{"compound": "trigonal W2SSeTe2", "space_group": "P3m1", "system": "Cl_S defect, 1/4 substitution", "method": "MACE-MPA-0+D3(BJ) (machine-learned potential)", "substitutional energy [eV]": 0.64}
{"compound": "TiAl3-type Pd3In", "space_group": "I4/mmm", "system": "Sb_Pd defect (site 2 of 2), dopant: Sb, 6.67%", "method": "MS0", "average DOS within approximately ±0.4 eV of the Fermi level [states/eV per atom]": 0.427}
{"compound": "tetragonal cadmium indate", "space_group": "I41/amd", "system": "Pt_In defect, 1/8 substitution", "method": "PBEsol", "remark": "doubtful", "total spin moment ms of the cell [μB]": 0.220, "largest on-site spin moment [μB]": 0.062}
{"compound": "rhombohedral CsTlBr2", "space_group": "R-3m", "system": "Tl_i× defect, relative to the pure elements, supercell of 28 atoms", "method": "WC", "remark": "doubtful: it includes the strain energy of another functional's geometry", "formation enthalpy [eV]": 1.41}
{"compound": "MnFe2Al", "space_group": "I4/mmm", "system": "Zn substituting for Al, 1 in 8", "method": "PBEsol", "unit-cell parameter a [Å]": 3.959, "lattice parameter c [Å]": 5.590, "mean distance between the dopant and its 8 nearest neighbours [Å]": 2.432, "change in average atomic volume [%]": 0.013}
{"compound": "monoclinic GaAlSb2", "space_group": "Cm", "method": "PBEsol", "electron effective mass m* [m_e]": 0.03}
{"compound": "cubic cadmium selenide", "space_group": "Fm-3m", "system": "Te_Se defect, 1/27 substitution", "method": "r2SCAN", "substitutional energy [eV]": 0.71}
{"compound": "orthorhombic GeGa2O4", "space_group": "Ama2", "system": "N_O defect (site 1 of 3), 1/24 substitution", "method": "PBEsol", "total spin moment ms of the cell [μB]": 1, "largest on-site spin moment [μB]": 0.305}
{"compound": "cubic Laves phase TiCo2", "system": "Nb_Ti defect, 1/8 substitution", "method": "PBEsol", "average DOS within approximately ±0.4 eV of the Fermi level [states/eV per atom]": 1.405}
{"compound": "trigonal Zr2Sn2S3Se5", "space_group": "P3m1", "system": "Sn_Se× defect (site 5 of 5), periodic cell with 36 atoms", "method": "r2SCAN+rVV10", "average outward movement of the atoms coordinating the defect site [Å]": 0.102, "maximum host-atom displacement [Å]": 0.102}
{"compound": "orthorhombic Hg4SeTe3", "space_group": "Pmn21", "system": "Vac_Te× defect (site 2 of 2), relative to the pure elements, supercell of 32 atoms", "method": "TM", "remark": "doubtful: it includes the strain energy of another functional's geometry", "formation enthalpy [eV]": 1.02}
{"compound": "Si5C3", "space_group": "P3m1", "system": "(11-20) surface, 7.9 Å film", "method": "PBEsol", "computed band-gap energy [eV]": 0.00}
{"compound": "SrIn2N2", "space_group": "P63/mmc", "system": "neutral In vacancy, 40-atom cell", "method": "HSE06", "computed width of the largest electronic gap close to EF [eV]": 0.243, "computed ε(lowest unoccupied) − ε(highest occupied) [eV]": 0.000, "total spin moment ms of the cell [μB]": 1, "largest on-site spin moment [μB]": 0.274}
{"compound": "β-yttrium disilicate", "space_group": "C2/m", "system": "Nb_Si defect, 1/6 substitution", "method": "HSE06", "substitutional energy [eV]": 2.48}
{"compound": "rhombohedral MgSc2O", "space_group": "R3m", "system": "(11-20) slab, film thickness 6.4 Å", "method": "r2SCAN", "surface energy γ [J/m2]": 1.16}
{"compound": "LaPt4Ni", "space_group": "P6/mmm", "method": "PET-OMat-S (machine-learned potential)", "ΔEf [eV/atom]": -0.73}
{"compound": "hexagonal Hf2As", "space_group": "P-62m", "system": "(10-10) slab, film thickness 6.2 Å", "method": "r2SCAN+SOC", "E_vac − EF [eV]": 3.79}
{"compound": "monoclinic In4GaAl3N8", "space_group": "Pm", "system": "Ga_In× defect (site 4 of 4), periodic cell with 32 atoms", "method": "r2SCAN+rVV10+SOC", "computed width of the largest electronic gap close to EF [eV]": 1.410, "computed ε(lowest unoccupied) − ε(highest occupied) [eV]": 1.410}
{"compound": "Al3Ga5P2Sb6", "space_group": "Pm", "method": "HSE06", "remark": "doubtful: it includes the strain energy of another functional's geometry", "energy of mixing ΔE_mix (reference states: Ga4PSb3 and Al4PSb3, both in space group R3m) [meV per atom]": 2.490}
{"compound": "TiIrPdCu", "space_group": "F-43m", "method": "r2SCAN", "mean atomic volume [Å³ per atom]": 14.0}
{"compound": "Co3NiSi2", "space_group": "Pmn21", "system": "neutral Si vacancy (next to 8 Co and 2 Ni), 24-atom cell", "method": "SOGGA", "average DOS within approximately ±0.4 eV of the Fermi level [states/eV per atom]": 1.005, "spin polarization around the Fermi energy [%]": -30.19, "total spin moment ms of the cell [μB]": 8.426, "largest on-site spin moment [μB]": 0.960}
{"compound": "trigonal Nb4V2C3", "space_group": "P31m", "system": "(10-10) slab, film thickness 18.2 Å", "method": "HSE06", "remark": "doubtful: it includes the strain energy of another functional's geometry", "surface energy γ [J/m2]": 3.29}
{"compound": "tetragonal Sc3ZnGa2", "space_group": "P4/mmm", "system": "Ga_Zn× defect, periodic cell with 24 atoms", "method": "r2SCAN", "average DOS within approximately ±0.4 eV of the Fermi level [states/eV per atom]": 0.501}
{"compound": "rhombohedral BaIrNiCu", "space_group": "R3m", "method": "HISS", "computed band-gap energy [eV]": 0.00}
{"compound": "monoclinic LaY2Ir7Cu2", "space_group": "C2/m", "system": "Ca_Y defect, 1/6 substitution", "method": "r2SCAN+SOC", "average DOS within approximately ±0.4 eV of the Fermi level [states/eV per atom]": 0.693}
{"compound": "monoclinic FrCdI3", "space_group": "C2/m", "system": "(001) slab, film thickness 12.2 Å", "method": "HSE06", "mean nearest-neighbour distance [Å]": 3.023, "film thickness t from the outermost nuclear positions [Å]": 9.355, "smallest interatomic separation [Å]": 2.742}
{"compound": "tetragonal AlIn2GaN4", "space_group": "I-4", "method": "MACE-MPA-0 (machine-learned potential)", "polycrystalline shear wave velocity [km s⁻¹]": 3.364, "ΘD (elastic) [K]": 471.5}
{"compound": "L12 TaRh3", "system": "Pb_Rh defect, 1/24 substitution", "method": "r2SCAN", "unit-cell parameter a [Å]": 3.889, "mean distance between the dopant and its 12 nearest neighbours [Å]": 2.826, "change in average atomic volume [%]": 1.966}
{"compound": "Cd4ZnTe5", "space_group": "Cm", "system": "neutral Cd vacancy (site 4 of 4), 30-atom cell", "method": "r2SCAN", "average outward movement of the atoms coordinating the defect site [Å]": -0.232, "maximum host-atom displacement [Å]": 0.316}
{"compound": "tetragonal Sr2Ag3AlSn4", "space_group": "P-4m2", "system": "Al_Sn× defect (site 3 of 3), periodic cell with 30 atoms", "method": "HSEsol", "average DOS within approximately ±0.4 eV of the Fermi level [states/eV per atom]": 0.245}
{"compound": "Fe3Pt5Ni2", "space_group": "P2/m", "method": "MACE-MPA-0 (machine-learned potential)", "isotropic shear modulus μ (Hill approximation) [GPa]": 87.41, "Young's modulus (Voigt–Reuss–Hill average) [GPa]": 230.5, "ν_VRH": 0.318, "speed of sound (longitudinal, polycrystalline) [km s⁻¹]": 4.654, "polycrystalline shear wave velocity [km s⁻¹]": 2.402, "ΘD (elastic) [K]": 333.7}
{"compound": "hexagonal Ta2WMoP4", "space_group": "P-6m2", "method": "r2SCAN+D3(BJ)", "average DOS within approximately ±0.4 eV of the Fermi level [states/eV per atom]": 0.409}